DFT results

- Ta6MoC7 (space group C2/m, no. 12), Hf_Ta (site 1 of 3), 1-in-18 replacement: hybrid DFT (HSE06) (remark: doubtful: the cell isn't fully relaxed) energy of substitution -0.7 eV
- Zn5S2SeTe2 (space group Cm, no. 8): Stillinger-Weber (force field) (remark: without LO-TO splitting) highest Γ-point phonon frequency 430 cm⁻¹
- Cu2C3S3 (space group P-1, no. 2), Cu-site vanadium (site 1 of 3), 1-in-8 replacement: N12 density of states within about 0.4 eV of the Fermi energy 0.241 states/eV per atom, DOS spin polarization near E_F 20.60 %, net μ_spin per cell 1.757 μ_B, maximum spin magnetic moment on a single atom 1.767 μ_B
- Sc6SiSe3S2 (space group C2/m, no. 12), (010) face, 16.8 Å thin film: hybrid DFT (HSE06) density of states within about 0.2 eV of the Fermi energy 0.408 states/eV per atom
- BaGaGeH (space group P3m1, no. 156), (11-20) face, 10.8 Å thin film: r2SCAN+D3(BJ) electron affinity (EA) 3.0 eV
- Ru2ZnAl3 (space group P4/mmm), Ag substituting for Zn, 1 in 4: hybrid DFT (HSE06) energy of substitution 0.2 eV
- Ir3Cu (space group P4/mmm): DFT-PBEsol C33 386.3 GPa, C44 192.2 GPa, Poisson's ratio (Voigt–Reuss–Hill average) 0.270
- La2IrAg (space group R-3m): BEEF-vdW (remark: doubtful: it includes the strain energy of another functional's geometry) E_form -0.5 eV/atom